{"compound": "Pb5S2I6", "space_group": "C2/m", "system": "sheet, 2 layers", "method": "vdW-DF-cx", "ionisation energy [eV]": 5.85}
{"compound": "cadmium zinc oxide CdZn₂O₃", "space_group": "I4̄m2", "system": "(100)-oriented surface, 9.9-Å-thick slab", "method": "HISS", "ionisation energy [eV]": 6.93}
{"compound": "Sn2S3Te", "space_group": "C2/m", "system": "sheet, 1 layer", "method": "r2SCAN+D3(BJ)", "ionisation energy [eV]": 6.20}
{"compound": "Ge4SSe3", "space_group": "P21/m", "system": "sheet, 1 layer", "method": "r2SCAN+rVV10", "remark": "doubtful: it relaxed to a cell whose proportions differ from the given one's by over 8%", "ionisation energy [eV]": 5.09}
{"compound": "PbClI", "space_group": "P3m1", "system": "two-dimensional crystal, 2 monolayers", "method": "rev-vdW-DF2", "remark": "doubtful", "ionisation energy [eV]": 6.63}
{"compound": "indium telluride InTe", "space_group": "R3̄m", "system": "two-dimensional crystal, 3 monolayers", "method": "HSEsol", "ionisation energy [eV]": 5.33}
{"compound": "Ag₂GeTe₃", "space_group": "Cc", "system": "(010)-oriented surface, 20.0-Å-thick slab", "method": "r2SCAN+rVV10", "ionisation energy [eV]": 5.08}
{"compound": "calcium magnesium oxide Ca₂MgO₃", "space_group": "P3̄m1", "system": "(112̄0)-oriented surface, 8.1-Å-thick slab", "method": "TASK", "ionisation energy [eV]": 3.50}
{"compound": "barium zirconium nitride BaZrN₂", "space_group": "P4/nmm", "system": "(100)-oriented surface, 4.1-Å-thick slab", "method": "HLE17", "ionisation energy [eV]": 3.37}
{"compound": "antipolar orthorhombic HfO₂", "system": "(010)-oriented surface, 5.0-Å-thick slab", "method": "HISS+SOC", "ionisation energy [eV]": 8.89}
{"compound": "SnTiS₂Se₂", "space_group": "Imm2", "system": "(110)-oriented surface, 15.3-Å-thick slab", "method": "optB88-vdW", "ionisation energy [eV]": 5.93}
{"compound": "lead tin telluride PbSn₅Te₆", "space_group": "C2/m", "system": "(010)-oriented surface, 13.4-Å-thick slab", "method": "HSEsol", "ionisation energy [eV]": 4.81}
{"compound": "intermetallic CaAuBi", "space_group": "F4̄3m", "system": "(110)-oriented surface, 4.8-Å-thick slab", "method": "hybrid DFT (HSE06)", "ionisation energy [eV]": 3.34}
{"compound": "Ga₃InP₃As", "space_group": "R3m", "system": "(112̄0)-oriented surface, 4.0-Å-thick slab", "method": "r2SCAN+D4", "ionisation energy [eV]": 5.69}
{"compound": "ordered Zr₀.₅Ti₀.₅I₂", "space_group": "Cm", "system": "two-dimensional crystal, 1-layer", "method": "DFT (LDA)", "ionisation energy [eV]": 4.08}
{"compound": "rubidium silver cobalt chloride Rb₂AgCoCl₆", "space_group": "P3̄m1", "system": "(101̄0)-oriented surface, 5.9-Å-thick slab", "method": "DFT (r2SCAN)", "ionisation energy [eV]": 5.07}